{"compound": "initially clean anatase TiO₂(001) after substitution of 5.5 O atoms per nm², each by 2 Br", "system": "1.28 nm² cell", "method": "r²SCAN+rVV10", "remark": "a rebuilt layer, which a real surface needn't reach; from a provisional projection; the starting surface has a lower form", "⟨ICOHP⟩ of intact Ti–O back bonds, before modification, surface Ti sites taking up 1 added Br [eV]": -4.18, "average Ti-O back-bond ICOHP after surface modification (unbroken bonds, surface Ti with 1 added Br) [eV]": -4.73}
{"compound": "bare SrO-terminated tetragonal SrTiO₃(001) after adsorption of 5.0 HCl per nm²", "system": "1.21 nm² cell", "method": "r²SCAN+rVV10", "remark": "a rebuilt layer, which a real surface needn't reach; from a provisional projection", "mean pre-modification ICOHP of the unbroken back bonds to O for a lifted surface Sr atom that binds 4 added Cl [eV]": -0.74, "average ICOHP(Sr–O) after modification over the back bonds that remain intact for a lifted surface Sr bound to 4 added Cl [eV]": -1.14}
{"compound": "initially bare α-Al2O3(1-102), after replacing 8.2 O per nm² by S", "system": "1.22 nm² cell", "method": "r²SCAN+rVV10", "remark": "a rebuilt layer, which a real surface needn't reach; from a provisional projection", "mean pre-modification ICOHP of the unbroken back bonds to O for a lifted surface Al atom that binds 3 added S [eV]": -6.43, "average ICOHP(Al–O) after modification over the back bonds that remain intact for a lifted surface Al bound to 3 added S [eV]": -4.41}